With r2SCAN+SOC, we obtain for a neutral Sn-on-Si antisite (3-fold site) in GeSi2C2Sn (P63mc) (36-atom cell, from the pure elements) (remark: doubtful: it includes the strain energy of another functional's geometry) a formation energy E_f of -0.17 eV.

Calculations on a neutral S vacancy in ordered LaTe₀.₇₅S₀.₂₅ (No. 166) (32-atom supercell, elemental reference states) with DFT-r2SCAN yield a formation energy E_f of 5.36 eV.

With HSE06+D3(BJ), we obtain for neutral interstitial S in TiSn₃S₆Se₂ (No. 164) (36-atom supercell, elemental reference states) (remark: doubtful: it includes the strain energy of another functional's geometry) a formation energy E_f of 1.17 eV.

With r2SCAN+D3(BJ), we obtain for a neutral O vacancy (site 3 of 4) in HfTiGe₂O₈ (No. 3) (24-atom supercell, elemental reference states) a formation energy E_f of 4.37 eV.